Calculations on the reaction Ru(EtCp)2* + H* → Ru(EtCp)* + EtCpH* on Ru(0001) precovered with 10.1 H per nm² (1.59 nm² cell, EtCpH: 1-ethylcyclopentadiene) with r²SCAN+rVV10//rev-vdW-DF2 (remark: the same calculation in rev-vdW-DF2 missed its lab check on clean surfaces' barriers; the search may have missed a lower arrangement of the layer; the path may rise further; only an estimate, as no saddle converged) yield an activation barrier with respect to the separately adsorbed reactants of 1.12 eV.

With RPBE//rev-vdW-DF2, we obtain for the step from SiH4* + Cl* to SiH3* + HCl* on the C49-TiSi2(021) slab terminated by silicon (axes chosen so that b > c > a) (remark: DFT didn't follow the whole path) an activation barrier with respect to the separately adsorbed reactants of 0.91 eV.